With LAK, we obtain for AlB2-type MgB2 (P6/mmm) (remark: not checked against measurements) a resistivity–mean free path product for transport along a, constant-λ approximation of 8.79 ×10⁻¹⁶ Ω m², a resistivity–mean free path product for transport along c, constant-λ approximation of 10.9 ×10⁻¹⁶ Ω m² and a direction-averaged ρ₀λ product (constant mean free path approximation) of 9.41 ×10⁻¹⁶ Ω m².
Calculations on orthorhombic La3Pt4Zn4 intermetallic (Immm, #71) (structure optimized with r2SCAN, axes chosen so that c > b > a) with DFT-r2SCAN yield a resistivity–mean free path product for transport along a, constant-λ approximation of 13.2 ×10⁻¹⁶ Ω m², a (ρ₀λ)_b, constant mean free path of 18.4 ×10⁻¹⁶ Ω m², a resistivity–mean free path product for transport along c, constant-λ approximation of 27.8 ×10⁻¹⁶ Ω m² and a resistivity × mean free path (constant MFP, based on direction-averaged conductivity) of 18.0 ×10⁻¹⁶ Ω m².
With r2SCAN + spin-orbit coupling, we obtain for hexagonal LaHg3 intermetallic (P63/mmc, #194) (relaxed using the r2SCAN functional) a resistivity–mean free path product for transport along a, constant-λ approximation of 16.5 ×10⁻¹⁶ Ω m², a resistivity–mean free path product for transport along c, constant-λ approximation of 16.5 ×10⁻¹⁶ Ω m² and a resistivity × mean free path (constant MFP, based on direction-averaged conductivity) of 16.5 ×10⁻¹⁶ Ω m².
Calculations on orthorhombic BaIrIn4 intermetallic (Pmma, #51) (relaxed using the r2SCAN functional, b the shortest axis and a the longest) with DFT-HSE06 yield a resistivity–mean free path product for transport along a, constant-λ approximation of 30.0 ×10⁻¹⁶ Ω m², a (ρ₀λ)_b, constant mean free path of 20.8 ×10⁻¹⁶ Ω m², a resistivity–mean free path product for transport along c, constant-λ approximation of 38.8 ×10⁻¹⁶ Ω m² and a resistivity × mean free path (constant MFP, based on direction-averaged conductivity) of 28.0 ×10⁻¹⁶ Ω m².
Calculations on orthorhombic LaNi4Si (lanthanum nickel silicide) (Cmmm, #65) (r2SCAN-relaxed structure, c < a < b) with DFT-r2SCAN yield a resistivity–mean free path product for transport along a, constant-λ approximation of 17.1 ×10⁻¹⁶ Ω m², a (ρ₀λ)_b, constant mean free path of 9.98 ×10⁻¹⁶ Ω m², a resistivity–mean free path product for transport along c, constant-λ approximation of 11.9 ×10⁻¹⁶ Ω m² and a resistivity × mean free path (constant MFP, based on direction-averaged conductivity) of 12.4 ×10⁻¹⁶ Ω m².
Calculations on YPtP (P-6m2) (r2SCAN structure) with r2SCAN + spin-orbit coupling yield a resistivity–mean free path product for transport along a, constant-λ approximation of 17.9 ×10⁻¹⁶ Ω m², a resistivity–mean free path product for transport along c, constant-λ approximation of 16.6 ×10⁻¹⁶ Ω m² and a resistivity × mean free path (constant MFP, based on direction-averaged conductivity) of 17.4 ×10⁻¹⁶ Ω m².
Calculations on tetragonal Nb4CuSi (niobium copper silicide) (P4/mcc, #124) (relaxed using the r2SCAN functional) with DFT-HSE06 yield a resistivity–mean free path product for transport along a, constant-λ approximation of 18.8 ×10⁻¹⁶ Ω m², a resistivity–mean free path product for transport along c, constant-λ approximation of 9.27 ×10⁻¹⁶ Ω m² and a resistivity × mean free path (constant MFP, based on direction-averaged conductivity) of 14.0 ×10⁻¹⁶ Ω m².
With r2SCAN + spin-orbit coupling, we obtain for HfTe3 (P21/m) (r2SCAN structure, axes b < a < c) (remark: without dispersion, so weakly bound layers or chains may lie too far apart) a resistivity × mean free path (constant MFP, based on direction-averaged conductivity) of 35.4 ×10⁻¹⁶ Ω m².
With DFT-r2SCAN, we obtain for AlB2-type YSi2 (relaxed using the r2SCAN functional) (remark: the lattice has imaginary phonons at 295 K in one or more functionals) a resistivity–mean free path product for transport along a, constant-λ approximation of 6.73 ×10⁻¹⁶ Ω m², a resistivity–mean free path product for transport along c, constant-λ approximation of 12.9 ×10⁻¹⁶ Ω m² and a resistivity × mean free path (constant MFP, based on direction-averaged conductivity) of 8.00 ×10⁻¹⁶ Ω m².
Calculations on LiLuSn (P63mc) (r2SCAN structure) with DFT-PBEsol yield a resistivity–mean free path product for transport along a, constant-λ approximation of 44.4 ×10⁻¹⁶ Ω m², a resistivity–mean free path product for transport along c, constant-λ approximation of 55.1 ×10⁻¹⁶ Ω m² and a resistivity × mean free path (constant MFP, based on direction-averaged conductivity) of 47.5 ×10⁻¹⁶ Ω m².
Calculations on cubic Ta3Al2C (tantalum aluminum carbide) (P4132, #213) (relaxed using the r2SCAN functional) with LAK yield a ρ₀λ product (constant mean free path approximation) of 33.2 ×10⁻¹⁶ Ω m².
With DFT-HSE06, we obtain for hexagonal MgAu2Ga intermetallic (P63/mmc, #194) (remark: not checked against measurements) a resistivity–mean free path product for transport along a, constant-λ approximation of 11.4 ×10⁻¹⁶ Ω m², a resistivity–mean free path product for transport along c, constant-λ approximation of 25.7 ×10⁻¹⁶ Ω m² and a direction-averaged ρ₀λ product (constant mean free path approximation) of 14.0 ×10⁻¹⁶ Ω m².
With DFT-PBEsol, we obtain for orthorhombic Y3Ir intermetallic (Pnma, #62) (r2SCAN-relaxed structure, c < a < b) a resistivity–mean free path product for transport along a, constant-λ approximation of 33.8 ×10⁻¹⁶ Ω m², a (ρ₀λ)_b, constant mean free path of 31.7 ×10⁻¹⁶ Ω m², a resistivity–mean free path product for transport along c, constant-λ approximation of 33.2 ×10⁻¹⁶ Ω m² and a resistivity × mean free path (constant MFP, based on direction-averaged conductivity) of 32.9 ×10⁻¹⁶ Ω m².
Calculations on D022 Al3Nb (I4/mmm) (r2SCAN structure) with DFT-r2SCAN yield a resistivity–mean free path product for transport along a, constant-λ approximation of 87.6 ×10⁻¹⁶ Ω m², a resistivity–mean free path product for transport along c, constant-λ approximation of 62.9 ×10⁻¹⁶ Ω m² and a resistivity × mean free path (constant MFP, based on direction-averaged conductivity) of 77.4 ×10⁻¹⁶ Ω m².
With DFT-r2SCAN, we obtain for orthorhombic ZrOsSi (zirconium osmium silicide) (Pnma, #62) (r²SCAN meta-GGA geometry, axes labelled c, a, b from longest to shortest) (remark: it has a gap, or nearly one, in some functional, so may be no metal) a resistivity–mean free path product for transport along a, constant-λ approximation of 146 ×10⁻¹⁶ Ω m², a (ρ₀λ)_b, constant mean free path of 140 ×10⁻¹⁶ Ω m², a resistivity–mean free path product for transport along c, constant-λ approximation of 127 ×10⁻¹⁶ Ω m² and a resistivity × mean free path (constant MFP, based on direction-averaged conductivity) of 138 ×10⁻¹⁶ Ω m².
Calculations on tetragonal CsCu4S3 (cesium copper sulfide) (P4/mmm, #123) (relaxed using the r2SCAN functional) with LAK yield a resistivity–mean free path product for transport along a, constant-λ approximation of 21.7 ×10⁻¹⁶ Ω m², a resistivity–mean free path product for transport along c, constant-λ approximation of 231 ×10⁻¹⁶ Ω m² and a resistivity × mean free path (constant MFP, based on direction-averaged conductivity) of 31.1 ×10⁻¹⁶ Ω m².
Calculations on monoclinic LaNiGa intermetallic (P21/c, #14) (structure optimized with r2SCAN, axes chosen so that c > b > a) with DFT-HSE06 yield a resistivity × mean free path (constant MFP, based on direction-averaged conductivity) of 34.1 ×10⁻¹⁶ Ω m².
With DFT-HSE06, we obtain for hexagonal CaAgBi intermetallic (P63/mmc, #194) (relaxed using the r2SCAN functional) (remark: without dispersion, so weakly bound layers or chains may lie too far apart; its Fermi surface is small, so slight doping could change this greatly) a resistivity–mean free path product for transport along a, constant-λ approximation of 1380 ×10⁻¹⁶ Ω m², a resistivity–mean free path product for transport along c, constant-λ approximation of 4120 ×10⁻¹⁶ Ω m² and a resistivity × mean free path (constant MFP, based on direction-averaged conductivity) of 1770 ×10⁻¹⁶ Ω m².
With DFT-PBEsol, we obtain for luberoite (Pt5Se4) (r²SCAN meta-GGA geometry, axes labelled c, a, b from longest to shortest) a resistivity × mean free path (constant MFP, based on direction-averaged conductivity) of 23.6 ×10⁻¹⁶ Ω m².
Calculations on cubic La3GaBr3 (lanthanum gallium bromide) (Pm-3m, #221) (relaxed using the r2SCAN functional) with DFT-HSE06 (remark: without dispersion, so weakly bound layers or chains may lie too far apart) yield a ρ₀λ product (constant mean free path approximation) of 48.8 ×10⁻¹⁶ Ω m².
Calculations on hexagonal ZrPtGa intermetallic (P-62c, #190) (relaxed using the r2SCAN functional) with DFT-HSE06 yield a resistivity–mean free path product for transport along a, constant-λ approximation of 84.4 ×10⁻¹⁶ Ω m², a resistivity–mean free path product for transport along c, constant-λ approximation of 22.9 ×10⁻¹⁶ Ω m² and a resistivity × mean free path (constant MFP, based on direction-averaged conductivity) of 44.6 ×10⁻¹⁶ Ω m².
With DFT-PBEsol, we obtain for L21 AgAuZn2 (remark: not checked against measurements) a ρ₀λ product (constant mean free path approximation) of 8.38 ×10⁻¹⁶ Ω m².
With r2SCAN + spin-orbit coupling, we obtain for L12 PtCu3 (relaxed using the r2SCAN functional) a ρ₀λ product (constant mean free path approximation) of 8.90 ×10⁻¹⁶ Ω m².
With DFT-PBEsol, we obtain for tetragonal V3S (vanadium sulfide) (I-42m, #121) (relaxed using the r2SCAN functional) a resistivity–mean free path product for transport along a, constant-λ approximation of 24.4 ×10⁻¹⁶ Ω m², a resistivity–mean free path product for transport along c, constant-λ approximation of 16.6 ×10⁻¹⁶ Ω m² and a resistivity × mean free path (constant MFP, based on direction-averaged conductivity) of 21.1 ×10⁻¹⁶ Ω m².